Simulation summary

Compound	Theory	Remark	Result
AlAs (110) on top of Bi₂MgO₆ (110)	r2SCAN+rVV10	-	W_sep 5.26 J/m²; shortest film–substrate distance 1.70 Å; interfacial dipole energy -1.59 eV
PbTiO₃/BaₓSr₁₋ₓTiO₃ (x = 0.5) heterojunction on a (001) Ba₀.₅Sr₀.₅TiO₃ substrate	a dielectric-dependent hybrid+SOC	this method failed a lab check: barrier for electrons	CBO (Ba₀.₅Sr₀.₅TiO₃ − PbTiO₃) 0.0237 eV
AlAs/InₓAl₁₋ₓAs (x = 0.125) heterojunction on a (001) AlAs substrate	HSE06+SOC	-	CBO (In₀.₁₂₅Al₀.₈₇₅As − AlAs) 0.0360 eV; VBO (AlAs − In₀.₁₂₅Al₀.₈₇₅As) -0.138 eV; calculated energy gap of AlAs 1.99 eV; calculated energy gap of In₀.₁₂₅Al₀.₈₇₅As 1.89 eV
2D heterostructure GeS/MoTe₂	r2SCAN+rVV10 with HSE06 band edges	-	CBO (GeS − MoTe₂) 0.641 eV
Ti₅Al₂C₃ (0001) on top of Cu (100), fit 3	r2SCAN+rVV10	-	W_sep 4.28 J/m²; shortest film–substrate distance 2.55 Å; interfacial contact potential 0.284 eV
Ag (111) on top of CaGa₄O₇ (110)	r2SCAN+rVV10	this method failed a lab check: work of separation	W_sep 1.14 J/m²
V (110) on top of SrMg (110)	r2SCAN+rVV10	-	W_sep 2.23 J/m²; shortest film–substrate distance 2.95 Å; interfacial contact potential 2.09 eV
P63/mmc Zr2N2S(0001) on P63mc ZnO(0001)A, fit 2	r2SCAN+rVV10	-	W_sep 2.35 J/m²; shortest film–substrate distance 1.97 Å; interfacial dipole energy 1.72 eV
Cr/Si (110) contact	r²SCAN	-	interface energy E_int 1.26 J/m²
P4mm BaTiO3(100) on I41/amd ZrSiO4(100)	r2SCAN+rVV10	-	W_sep 1.15 J/m²; shortest film–substrate distance 1.91 Å
PtSe2 on antimonene	r2SCAN+rVV10 with HSE06 band edges	-	CBO (PtSe₂ − antimonene) -0.580 eV
CdAs₂O₆ (101̄0) on top of Mg₂SiO₄ (010), fit 2	r2SCAN+rVV10	-	W_sep 1.98 J/m²; shortest film–substrate distance 1.91 Å; interfacial dipole energy 3.59 eV
HfPb on amorphous Al2O3	r²SCAN	a learned potential made the glass	vacuum work function of the separated metal slab 4.02 eV; work of adhesion W_ad for rigid separation 0.666 J/m²
Cu (110)/Ca₃SnO (110) Schottky contact	r2SCAN+rVV10 with HSE06 band edges	this method failed a lab check: a barrier's change between two metals on one substrate	φ_Bn 0.628 eV; φ_Bp -0.387 eV
Pna21 MgSiN2(010) on Pca21 ZrO2(110), fit 3	r2SCAN+rVV10 with HSE06 band edges	-	VBO (MgSiN₂ − ZrO₂) 1.38 eV; CBO (MgSiN₂ − ZrO₂) 1.46 eV
AlSb (110) on top of Ga₂Se₃ (010)	r2SCAN+rVV10	-	W_sep 0.537 J/m²; shortest film–substrate distance 2.46 Å; interfacial dipole energy 0.00765 eV
Pm-3m BaMoO3(111) on P3112 V6C5(0001)	r2SCAN+rVV10	-	W_sep 3.20 J/m²; shortest film–substrate distance 1.96 Å; interfacial contact potential -1.63 eV
NiB (110) on top of CaWO₄ (001)	r2SCAN+rVV10	-	shortest film–substrate distance 1.98 Å; interfacial dipole energy 0.721 eV
kappa-phase Hf₉W₄B	r²SCAN	-	net spin moment 0.00 μ_B/atom
OsTi gate on a-ZrO₂	r²SCAN	a learned potential made the glass	vacuum work function of the separated metal slab 3.65 eV; work of adhesion W_ad for rigid separation 3.67 J/m²
Fm-3m NaH(100) on P42/mnm SnO2(100)	r2SCAN+rVV10 with HSE06 band edges	-	VBO (NaH − SnO₂) 2.86 eV; CBO (NaH − SnO₂) 4.90 eV
BaS₃ (100) on top of RbBr (100), fit 2	r2SCAN+rVV10	-	W_sep 0.263 J/m²; shortest film–substrate distance 3.25 Å; interfacial dipole energy 0.945 eV
SrGd₂O₄ (001) on top of InSe (0001) [P6̄m2]	r2SCAN+rVV10	-	W_sep 0.381 J/m²; shortest film–substrate distance 2.94 Å; interfacial dipole energy -0.219 eV
PbSe (110) on top of NbRuSb (110)	r2SCAN+rVV10	-	W_sep 1.94 J/m²; shortest film–substrate distance 2.54 Å; interfacial dipole energy -0.280 eV